beta-Si3N4 (P63/m), C on Si's site next to O on N's site, charge -2, spin 1/2, on the N site with 3 Si at a mean 1.74 Å, about C1 symmetry, nucleus: N with 1 C at 1.46 Å and 2 Si at 1.74 Å, 1.46 Å from the atom with the most spin by DD-PBE0 on HSE06 geometries => ¹⁴N Fermi contact hyperfine constant -2.83 MHz, dipolar hyperfine coupling T of ¹⁴N (A∥ = A_iso + 2T) 3.84 MHz, ¹⁴N nuclear quadrupole coupling constant -3.09 MHz, local spin population from Voronoi analysis 0.076 electrons
wurtzite AlN (P6_3mc), point defect V_Al, charge 0, spin 3/2, about C3v symmetry, nucleus: N with 4 Al at 1.88 to 1.90 Å, 2.94 Å from the atom with the most spin, mean of 6 alike by HSE => ¹⁴N Fermi contact hyperfine constant 0.86 MHz, dipolar hyperfine coupling T of ¹⁴N (A∥ = A_iso + 2T) 0.61 MHz, ¹⁴N nuclear quadrupole coupling constant 0.06 MHz, local spin population from Voronoi analysis 0.030 electrons, spin-up minus spin-down s occupation in the atom's PAW sphere 0.001 electrons, p-orbital spin population in the atom's PAW sphere 0.022 electrons
sinoite (N2OSi2), point defect Zn_Si, charge +1, spin 3/2, about C1 symmetry, nucleus: N with 2 Si at 1.74 to 1.75 Å and 1 Zn at 1.97 Å, with the most spin, mean of 2 alike by HSE (remark: not fully relaxed) => ¹⁴N Fermi contact hyperfine constant 10.4 MHz, dipolar hyperfine coupling T of ¹⁴N (A∥ = A_iso + 2T) 12.5 MHz, ¹⁴N nuclear quadrupole coupling constant 4.83 MHz, EFG asymmetry parameter η 0.34, local spin population from Voronoi analysis 0.829 electrons, spin-up minus spin-down s occupation in the atom's PAW sphere 0.021 electrons
wurtzite GaN (P6_3mc), B_Ga–V_Ga center, charge -1, spin 1, about C1 symmetry, nucleus: N with 1 B at 1.60 Å and 2 Ga at 1.99 to 2.00 Å, with the most spin by HSE => ¹⁴N Fermi contact hyperfine constant 18.4 MHz, dipolar hyperfine coupling T of ¹⁴N (A∥ = A_iso + 2T) 19.7 MHz, ¹⁴N nuclear quadrupole coupling constant 3.74 MHz, EFG asymmetry parameter η 0.33, local spin population from Voronoi analysis 0.848 electrons, spin-up minus spin-down s occupation in the atom's PAW sphere 0.024 electrons